According to r²SCAN on HSE06 geometries, Al on Si's site next to Au on Si's site in diamond cubic Si (Fd-3m) (charge -1, spin 1/2, about Cs symmetry, nucleus: Si with 3 Si at 2.34 to 2.37 Å and 1 Al at 2.43 Å, 4.49 Å from the atom with the most spin, mean of 2 alike) (remark: the isotropic part lacks core polarization) has an isotropic part of the ²⁹Si hyperfine tensor of -18.1 MHz and a ²⁹Si dipolar hyperfine coupling T (A∥ = a_iso + 2T) of -3.77 MHz.